Simulation summary

Formula & Case & Functional & Remark & Result \\
\hline
clean (0001) surface of hexagonal La2O3 & Cl atom (in ClF; bonded to F, and to La of the surface) of reacted ClF3 (split into ClF (on La) and 2 × F (on La)), coverage 0.83 per nm² & HSE06 ΔSCF on r2SCAN+rVV10 geometries & not checked against measurements; other products may be lower; a little less sure, as it converged slowly & ΔBE(Cl 2p3/2) vs. gas-phase ClF3 (reference Cl bonded to 3 F) -7.15 eV \\
clean NiAl(110) surface & Cl atom (bonded to W, and to Ni of the surface) of intact adsorbed WCl6, coverage 1.08 per nm² & RPBE ΔSCF on r2SCAN+rVV10 geometries & not checked against measurements; partly dissociated, with a bond stretched by over 18%; may be in another magnetic state; at best metastable, as a reacted form is lower & BE(Cl 2p3/2) + Φ(adsorbate-free surface) − BE(Cl 2p3/2, Cl bonded to W in WCl6 gas) -2.06 eV \\
clean TiN(100) surface & Cl atom (bonded to Al, and to Ti of the surface; one of 2 alike) of intact adsorbed AlMeCl2, coverage 0.86 per nm² & r2SCAN ΔSCF on r2SCAN+rVV10 geometries & not checked against measurements & core-level Cl 2p3/2 binding-energy shift (relative to Cl bonded to Al in gaseous AlMeCl2, after adding the adsorbate-free surface's work function) -3.04 eV; initial-state part of the Cl 2p3/2 shift (relative to Cl bonded to Al in gaseous AlMeCl2, after adding the adsorbate-free surface's work function) -0.85 eV; final-state (screening) part of the Cl 2p3/2 shift (relative to Cl bonded to Al in gaseous AlMeCl2, after adding the adsorbate-free surface's work function) -2.19 eV \\
hydroxylated anatase TiO2(001) surface (4.7 terminal OH/nm²) & Cl atom (bonded to Si, and to Ti of the surface; accepting an H bond from O; one of 2 alike) of intact adsorbed Si(nPr)Cl3, coverage 0.78 per nm² & HSE06 ΔSCF on r2SCAN+rVV10 geometries & not checked against measurements; the real surface's full reconstruction is left out & Cl 2p3/2 binding energy shift referenced to Cl bonded to Si in gaseous Si(nPr)Cl3 -1.64 eV \\
clean Cu2O(111) surface & Cl atom (in C3H7Cl2Si; bonded to Si, and to Cu of the surface) of reacted Si(nPr)Cl3 (split into C3H7Cl2Si (on Cu and O) and Cl (on Cu)), coverage 0.81 per nm² & PBEsol ΔSCF on r2SCAN+rVV10 geometries & not checked against measurements; another termination may be more stable; the surface is metastable, as it has a lower form; includes a rearrangement of the slab; other products may be lower & Cl 2p3/2 binding energy shift referenced to Cl bonded to Si in gaseous Si(nPr)Cl3 -0.58 eV \\
clean Ge(100)-p(2×2) surface with asymmetric dimers & Cl atom (bonded to Si; Cl-Si 2.23 Å) of intact adsorbed Si2Cl6, coverage 0.78 per nm² & r2SCAN ΔSCF on r2SCAN+rVV10 geometries & not checked against measurements; at best metastable, as a reacted form is lower & Cl 2p3/2 XPS chemical shift referenced to the Cl atom bonded to Si in the free Si2Cl6 molecule -3.58 eV; Cl 2p3/2 CLS in the initial-state approximation, relative to Cl bonded to Si in isolated Si2Cl6 molecules -1.44 eV; electronic relaxation part of the chlorine 2p3/2 XPS shift, referenced to Cl attached to Si in Si2Cl6 vapour -2.14 eV \\
clean, distorted cubic TaN(100) surface & Cl atom (in Cl4MoO; bonded to Mo, and to Ta of the surface; one of 3 alike) of reacted MoOCl4 (split into Cl4Mo (on N and Ta) and O (on Ta)), coverage 0.65 per nm² & PBEsol ΔSCF on r2SCAN+rVV10 geometries & not checked against measurements; the thin slab distorts; the surface is metastable, as it has a lower form; the slab is probably too thin, so it may be 0.4 eV off; other products may be lower & BE(Cl 2p3/2) + Φ(adsorbate-free surface) − BE(Cl 2p3/2, Cl bonded to Mo in MoOCl4 gas) -3.09 eV \\
fluorinated monoclinic HfO2(-111), with 18.3 F per nm² & Cl atom (bonded to Ti, and to Hf of the surface) of intact adsorbed TiCl4, coverage 0.76 per nm² & PBEsol ΔSCF on r2SCAN+rVV10 geometries & not checked against measurements; the surface is metastable, as it has a lower form; partly dissociated, with a bond stretched by over 18%; a bond of the surface opens & Cl 2p3/2 XPS chemical shift referenced to the Cl atom bonded to Ti in the free TiCl4 molecule -0.72 eV \\
adsorbate-free Ir (111) facet & Cl atom (in Cl3Mo; bonded to Mo) of the adsorbed product of the step MoCl4* → MoCl3* + Cl* (earlier: MoCl5 dissociates at its bond to Cl), coverage 0.98 per nm² & PBEsol ΔSCF on r2SCAN+rVV10 geometries & not checked against measurements; the product may have lower forms; a charge-transfer final state, so the main line may lie higher & BE(Cl 2p3/2) + Φ(adsorbate-free surface) − BE(Cl 2p3/2, Cl bonded to H in HCl gas) -4.23 eV \\
AlN(10-10), with one OH on each top Al and one H on each top N & Cl atom (bonded to Zr; one of 4 alike) of intact adsorbed ZrCl4, coverage 1.08 per nm² & PBEsol ΔSCF on r2SCAN+rVV10 geometries & not checked against measurements; the surface is metastable, as it has a lower form & Cl 2p3/2 XPS chemical shift referenced to the Cl atom bonded to Zr in the free ZrCl4 molecule -2.82 eV \\
bare GaN(10-10) & Cl atom (in AlCl2; bonded to Al) of reacted AlCl3 (split into AlCl2 (on Ga and N) and Cl (on Ga)), coverage 1.01 per nm² & r2SCAN ΔSCF on r2SCAN+rVV10 geometries & not checked against measurements; other products may be lower & Cl 2p3/2 XPS chemical shift referenced to the Cl atom bonded to Al in the free AlCl3 molecule -2.01 eV; Cl 2p3/2 CLS in the initial-state approximation, relative to Cl bonded to Al in isolated AlCl3 molecules -0.34 eV; electronic relaxation part of the chlorine 2p3/2 XPS shift, referenced to Cl attached to Al in AlCl3 vapour -1.67 eV \\
hydroxylated monoclinic ZrO2(-111), with 4.5 bridging OH per nm² & Cl atom (in ClH2Si; bonded to Si, and to Zr of the surface) of the adsorbed product of the step O-H* + SiH2Cl2 → O-SiH2Cl* + HCl, coverage 0.75 per nm² & HSE06 ΔSCF on r2SCAN+rVV10 geometries & not checked against measurements; the product may have lower forms & Cl 2p3/2 XPS chemical shift referenced to the Cl atom bonded to Si in the free SiH2Cl2 molecule -3.08 eV \\
gaseous phosphoryl chloride (POCl3) & Cl atom (bonded to P; one of 3 alike), isolated molecule & CCSD(T) with a fixed core hole on r2SCAN+rVV10 geometries & - & Cl 2p3/2 XPS chemical shift referenced to the Cl atom bonded to H in the free HCl molecule -0.07 eV \\
bare Co(0001) & Cl atom (in Cl3Si; bonded to Si) of the adsorbed product of the step SiCl4 → SiCl3* + Cl*, coverage 1.19 per nm² & r2SCAN ΔSCF on r2SCAN+rVV10 geometries & not checked against measurements; the product may have lower forms & BE(Cl 2p3/2) + Φ(adsorbate-free surface) − BE(Cl 2p3/2, Cl bonded to Si in SiCl4 gas) -2.80 eV; Cl 2p3/2 BE shift, initial-state part (adsorbate-free surface WF added, reference: Cl bonded to Si in gas-phase SiCl4) -0.49 eV; electronic relaxation part of the work-function-corrected chlorine 2p3/2 XPS shift vs. Cl attached to Si in SiCl4 vapour (Φ of the adsorbate-free surface added) -2.31 eV \\
H-terminated diamond(111) surface, one H atom per outermost C atom & Cl atom (in Cl3Hf; bonded to Hf; one of 3 alike) of the adsorbed product of the step C-H* + HfCl4 → C-HfCl3* + HCl, coverage 1.14 per nm² & HSE06 ΔSCF on r2SCAN+rVV10 geometries & not checked against measurements; the product may have lower forms & Cl 2p3/2 XPS chemical shift referenced to the Cl atom bonded to Hf in the free HfCl4 molecule -2.33 eV \\
F/a-Al2O3 at 7.2 F atoms nm⁻² & Cl atom (bonded to Ta, and to Al of the surface; Cl-Ta 2.62 Å, Cl-surface Al 2.19 Å) of intact adsorbed TaCl5, coverage 0.90 per nm² & r2SCAN ΔSCF on r2SCAN+rVV10 geometries & not checked against measurements; one small patch, and a learned potential made the glass; the surface is metastable, as it has a lower form; a bond of the surface opens & core-level Cl 2p3/2 binding-energy shift relative to Cl bonded to Ta in gaseous TaCl5, a mean over 5 such atoms 0.09 eV; initial-state contribution to the Cl 2p3/2 core-level shift relative to Cl bonded to Ta in gaseous TaCl5, a mean over 5 such atoms 0.62 eV; chlorine 2p3/2 shift, final-state (screening) part, relative to Cl bonded to Ta in gaseous TaCl5, averaged over 5 such atoms -0.53 eV \\